Simulation summary

## rock-salt KBr
GGA-PBE results
zone-centre transverse optical phonon frequency: 100 1/cm
experiment: zone-centre TO phonon = 113 cm⁻¹ (infrared reflectivity oscillator fit)

## cubic BaZrO3 (space group Pm-3m)
PBE+D3 results
remark: the highest polar mode's
zone-centre transverse optical phonon frequency: 492 1/cm

## rock-salt NaF
revPBE results
zone-centre transverse optical phonon frequency: 199 1/cm
experiment: zone-centre TO phonon = 244 cm⁻¹ (cubic)

## ferroelectric NaNO$_2$
PBE+D3 results
remark: the highest polar mode's
zone-centre transverse optical phonon frequency: 1321 1/cm

## rock-salt MnO (space group Fm$\bar{3}$m, No. 225)
rVV10 results
remark: the mean of the levels into which its lower symmetry splits it
zone-centre transverse optical phonon frequency: 142 1/cm
experiment: zone-centre TO phonon = 270 cm⁻¹ (reflectance)

## rock-salt RbCl
PET-MAD, harmonic, on a structure that the potential relaxed and DFT didn't results
zone-centre transverse optical phonon frequency: 119 1/cm
experiment: zone-centre TO phonon = 119 cm⁻¹ (far-infrared spectroscopy)

## cubic KTaO$_3$
r2SCAN+D4 results
remark: the highest polar mode's
zone-centre transverse optical phonon frequency: 535 1/cm

## tetragonal spinel Mn$_3$O$_4$
RPBE results
remark: the highest polar mode's
zone-centre transverse optical phonon frequency: 541 1/cm

## rock-salt MgS
revPBE+D3 results
zone-centre transverse optical phonon frequency: 271 1/cm
experiment: zone-centre TO phonon = 251 cm⁻¹ (NaCl type)

## fluorite EuF$_2$
r2SCAN+rVV10 results
zone-centre transverse optical phonon frequency: 195 1/cm
experiment: zone-centre TO phonon = 203 cm⁻¹ (fluorite, 80 K)

## chalcopyrite ZnGeP$_2$ (space group I$\bar{4}$2d, No. 122)
DFT-LDA results
remark: the highest polar mode's
zone-centre transverse optical phonon frequency: 393 1/cm

## zinc-blende InP (space group F$\bar{4}$3m, No. 216)
PET-OMat, harmonic, on a structure that the potential relaxed and DFT didn't results
zone-centre transverse optical phonon frequency: 284 1/cm
experiment: zone-centre TO phonon = 9.11 THz, or 304 cm⁻¹ (cubic)

## TmPO$_4$ (space group I4$_1$/amd, No. 141)
RPBE results
remark: the highest polar mode's
zone-centre transverse optical phonon frequency: 998 1/cm

## beta-MnS (space group F$\bar{4}$3m, No. 216)
vdW-DF2 results
zone-centre transverse optical phonon frequency: 260 1/cm

## rock-salt PbSe (space group Fm-3m)
rev-vdW-DF2 results
zone-centre transverse optical phonon frequency: 48.0 1/cm
experiment: zone-centre TO phonon = 44 cm⁻¹ (300 K)

## KLuW2O8 (space group C2/c)
GGA-PBEsol results
remark: the highest polar mode's
zone-centre transverse optical phonon frequency: 908 1/cm